When BaMnSn in P4/nmm is calculated with optB88-vdW, the net magnetization is 0.00 μ_B/atom. When TaNbWMo in I4/mmm is calculated with r²SCAN+SOC, the atomic volume is 16.7 Å³/atom. We ran DFT-PBEsol on BaPtZn in P6_3/mmc (remark: without LO-TO splitting) and found that its highest phonon wavenumber at q = 0 (without LO–TO splitting) is 182 cm^-1. We ran DFT-r2SCAN on SrZrSi2O7 in C2 (-1% biaxial strain in the (001) plane) and found that its total energy per atom referenced to zero strain is 1.677 meV per atom and its average in-plane stress (σxx + σyy)/2 (tensile > 0) is -2.083 GPa. We ran DFT-r2SCAN on AuPbBi in F-43m (on the lattice of AuSnBi) and found that its softest optical mode frequency at q = 0 (negative if unstable) is 76.25 cm^-1. We ran DFT-HSE06 on HfPb in Cmcm and found that its atomic volume is 24.3 Å³/atom. We ran DFT-PBEsol on BaMgS2O8 in R-3 (+1.2% biaxial strain in the (10-10) plane) (remark: without LO-TO splitting) and found that its highest phonon wavenumber at q = 0 (without LO–TO splitting) is 1138 cm^-1. We ran MS-B86bl on Ba2ScZrO6 in Fm-3m and found that its DOS within ~0.2 eV of EF is 0.687 states/eV per atom. We ran revTPSS on Cd4SnS5 in I4/mmm and found that its DOS within ~0.2 eV of EF is 0.109 states/eV per atom. When monoclinic aluminium niobate (+1.5% uniaxial strain along [010]) is calculated with DFT-PBEsol, the calculated band gap Eg is 3.52 eV. When SrZn2Cl6 in C2/m is calculated with DFT-PBEsol, the average high-frequency dielectric constant is 2.884 and the directionally averaged long-wavelength refractive index is 1.698. When Au2SiBi2 in P21/m is calculated with DFT-PBEsol, the E_form is 0.06 eV atom⁻¹.